Simulation summary

Compound	Functional	Remark	log10(k$_{des}$/s⁻¹) at 200 °C	log10(k$_{des}$/s⁻¹) at 300 °C	log10(k$_{des}$/s⁻¹) at 400 °C
Al(C$_{2}$H$_{5}$)I$_{2}$ on η2-CuAl(001) with mixed Al/Cu termination (cell axes ordered b < c < a)	detailed balance with unit sticking on optB88-vdW//rev-vdW-DF2	the same calculation in rev-vdW-DF2 missed its lab check on binding energies	-7.1	-2.8	0.2
SiHI$_{3}$ on the Si/Ti-terminated C54 TiSi$_{2}$(131) surface (a < b < c setting)	detailed balance with unit sticking on rev-vdW-DF2	this method missed its lab check on binding energies; some starts fell apart, so it may be short-lived	-14.0	-8.7	-5.0
AlH(CH$_{3}$)Cl on the mixed aluminum/ruthenium-terminated RuAl (110) surface	detailed balance with unit sticking on r2SCAN+rVV10//rev-vdW-DF2	the same calculation in rev-vdW-DF2 missed its lab check on binding energies; the slab's lower magnetic state isn't used	-17.1	-11.1	-7.0
Rh(CH2CHCH2)3 adsorbed on Rh(111)	detailed balance with unit sticking on optB88-vdW//rev-vdW-DF2	the same calculation in rev-vdW-DF2 missed its lab check on binding energies	-2.1	1.3	3.7
Cu(P(CH3)3)Cp adsorbed on Cu(111)	detailed balance with unit sticking on rev-vdW-DF2	this method missed its lab check on binding energies	-0.7	2.4	4.5
CH$_{3}$CCH/D0_23-ZrAl$_{3}$(110) (Al-terminated)	detailed balance with unit sticking on rev-vdW-DF2	this method missed its lab check on binding energies	-7.3	-3.0	0.0
cyclic C(CH$_{2}$CH$_{3}$)CH$_{2}$CH$_{2}$CH$_{2}$CH adsorbed on Al-terminated Ni$_{2}$Al$_{3}$(10$\bar{1}$1)	detailed balance with unit sticking on r2SCAN+rVV10//rev-vdW-DF2	the same calculation in rev-vdW-DF2 missed its lab check on binding energies	1.2	4.1	6.1
SiFI3(ads) on Mo5Si3(110) with Si termination	detailed balance with unit sticking on optB88-vdW//rev-vdW-DF2	the same calculation in rev-vdW-DF2 missed its lab check on binding energies	8.5	10.0	10.9